AgNiCo3O8 [C2/m] / r2SCAN+U / bulk modulus 95 GPa
Mn7GaN2 [P4/mmm] / DFT-r2SCAN (remark: the magnetic order is undecided) / net magnetic moment 0.99 μB/atom; vs observed: Mn3.5Ga0.5N (alloy, perovskite, Pm-3m): saturation moment per atom 0.143 μB (0 K)
PaPt2Al [P63/mmc], (10-13) face / DFT-r2SCAN / surface energy 1.69 J/m2
Ni8Ir3 [C2/m], (113) surface / DFT-r2SCAN / surface energy 2.12 J/m2
ZnSiN2 [I-42d] / DFT-r2SCAN / net magnetic moment 0.00 μB/atom
InGaSeS2 [Cc], (100) face / DFT-r2SCAN (remark: perhaps lowered by a distortion) / surface energy 0.37 J/m2
RbHS3 [P21] / r2SCAN+rVV10 / formation energy -0.54 eV/atom
Hf2TiN [P63/mmc] / DFT-r2SCAN / bulk modulus 157 GPa